Q: What does LDA give for Si on the N site (site 2 of 2) in B₅N₄P (space group Imm2) (substituted fraction x = 1/20)?
A: The calculated largest gap near E_F is 0.644 eV and the calculated energy gap between occupied and unoccupied states is 0.000 eV.

Task: estimate the PBEsol result for a film, in (100) orientation, of Y₂Ge₃N₄O₃ (around 8 Å in thickness, indices relative to the ordered structure's axes).
Answer: electron affinity χ 3.89 eV